Calculated properties

3R-ZrCl2 in R3m by r²SCAN+rVV10 → vacuum level offset ΔE_vac between the two sides of an isolated layer 0.00 eV
FeOCl-type titanium nitride iodide by r²SCAN+rVV10 → vacuum level offset ΔE_vac between the two sides of an isolated layer 0.00 eV